r2SCAN gives RbLiZn2O3 (P42/mnm) a formation energy from the elements of -1.7 eV/atom.

r²SCAN+U predicts that the yttrium vanadium fluoride YVF5 (C2/c, #15) has a max. phonon frequency of 626 cm^-1, a maximum ω_LO(Γ) of 626 cm^-1, a mean phonon frequency of 263 cm^-1, a Debye temperature from the mean lattice vibrational frequency of 505 K, a maximum phonon gap of 0 cm^-1 and a zero-point vibrational energy (ZPVE) of 49.0 meV atom⁻¹.

PBEsol + spin-orbit coupling predicts that Th3P4-type La3Te4 has a Tc with μ* = 0.10 of 3.3 K and a Tc with μ* = 0.16 of 1.6 K.

r²SCAN+U predicts that Sr2CoTeO6 (P2_1/c, #14) (at 600 K) has a median free path ℓ of the phonons that carry heat of 4.9 nm, a median v_g (heat carriers) of 2.7 km s⁻¹ and a κ-weighted median phonon relaxation time of 1.7 ps.

r²SCAN+U and HSE06 gives NiGa2GeO6 (C2/c, #15) a largest ω_LO among the polar modes of 837 cm^-1.

r2SCAN predicts that Ba3TeSe2 (Immm) has a slope of the VB edge energy vs. temperature at room temperature in a fixed cell of 0.32 meV/K, a zero-point shift ΔE_VBM without lattice expansion of 59 meV and a fixed-lattice ΔE_VBM(300 K) of 129 meV.

r2SCAN gives orthorhombic In2W3O12 a centre wavenumber of the strongest Raman band of 1032 cm^-1, an area % of the strongest Raman peak of 21, an absolute Raman efficiency of the dominant peak of 67 ×10⁻⁹ per cm per sr, a differential Raman cross section per unit volume summed over all lines of 320 ×10⁻⁹ per cm per sr and an average high-frequency dielectric constant ε_∞ of 2.80.

r²SCAN+rVV10 gives Sr3AsP (P21/c) (at 300 K) an a-axis lattice thermal conductivity of 1.7 W m⁻¹ K⁻¹, a lattice thermal conductivity along the b axis of 1.3 W m⁻¹ K⁻¹ and a κ_L,c of 1.6 W m⁻¹ K⁻¹.

r2SCAN predicts that Yb4OCl6 (P6_3mc, #186) (remark: signs depend on the cell's orientation) has a piezoelectric coefficient d15 of 2.9 pC/N, a piezoelectric coefficient d31 of 0.9 pC/N and a piezoelectric coefficient d33 of -2.1 pC/N.

r²SCAN+rVV10 predicts that CaMn8S16 (P-3m1) (at 300 K) has a phonon frequency at 50% of cumulative κ_lat (grain size 100 nm) of 84 cm^-1 and a phonon frequency at 90% of cumulative κ_lat (grain size 100 nm) of 177 cm^-1.

r²SCAN + spin-orbit coupling predicts that MgGe2Se3 (Immm) (remark: The undoped crystal's own electrons and holes change the coefficient by 10 μV/K or more up to 10¹⁹ per cm³ at 900 K, and the second set's often at heavier doping and lower temperature too. Those values hang on the gap, and on giving electrons and holes the same relaxation time. r2SCAN usually makes a gap too narrow. HSE06 gives these bands a gap of 0.88 eV) has a Seebeck coefficient S (undoped, DOS scattering, 600 K) of 368 μV/K and a Seebeck coefficient S (undoped, DOS scattering, 900 K) of 284 μV/K.

HSE06 + spin-orbit coupling gives free carriers (electrons) in Mg2AlSbO6 (R3, #146) a thermoelectric power (TEP) at room temperature with doping of 1e+18 per cubic centimetre of -379 μV/K, a thermoelectric power (TEP) at room temperature with doping of 1e+19 per cubic centimetre of -191 μV/K and a thermoelectric power (TEP) at room temperature with doping of 1e+20 per cubic centimetre of -58 μV/K.

r²SCAN+rVV10 and r²SCAN predicts that GeS (Imm2, #44) has a centre of the most intense infrared absorption band of 224 cm^-1, an infrared intensity I_IR of the strongest IR-active phonon of 331 km/mol, a sum of infrared (IR) band intensities of 771 km/mol and a largest ω_LO among the polar modes of 339 cm^-1.

r2SCAN predicts that C14 Laves phase ThTc2 has a maximum phonon energy of 32 meV.

r2SCAN predicts that SbOF3 (P212121) (remark: without LO-TO splitting) has a highest optical phonon frequency at Γ of 891 cm^-1.

r2SCAN predicts that the samarium copper antimonide Sm3Cu3Sb4 (I-43d, #220) (at 600 K) has an ω at 50% κ_ph accumulation of 41 cm^-1 and an ω at 90% κ_ph accumulation of 116 cm^-1.